| Crystal | Space group | System | Method | VBM depth below vacuum [eV] |
|---|---|---|---|---|
| SnGeO4 | I41/a | (001) surface, 10.7 Å film | MS2 | 8.1 |